Simulation summary

Q: What does hybrid DFT (HSE06) give for an O3≡Si• dangling bond near the SiO₂/Si(110) interface (depth in a-SiO₂ = 4.3 Å, relative to interface 2) (remark: one site in one model; one charge is only metastable; this method missed its lab check)?
A: The Et − Ev (0/-1), Si is 2.01 eV.

Task: estimate the HISS result for an undercoordinated Si atom with two Si neighbours and one O neighbour near the interface of an Al-doped HfO₂/SiO₂ stack on Si(001) (0.5 Å deep in Si, interface 4, bottom Si(001)/SiO₂ interface) (remark: one site in one model; the same calculation in HSE06 failed its lab check).
Answer: Et − Ev (+1/0), Si 0.39 eV